Computed values

* SrV4O10 (space group P-1): r2SCAN+U bulk modulus B 100 GPa